First-principles data

Li2Cu6Ti3GeO12 (P-1, No. 2) was studied in r2SCAN+U, where its volume equals 11.0 Å³ per atom. Within r2SCAN+rVV10, RbBa2AlTe4 (Pnma, No. 62) is found to have a volume of 38.0 Å³ per atom. Within r2SCAN meta-GGA, NbZn2Al (P4/mmm, No. 123) is found to have a volume of 15.0 Å³ per atom. SrGe3Si4 (P-3m1, No. 164) was studied in r2SCAN meta-GGA, where its volume equals 22.5 Å³ per atom.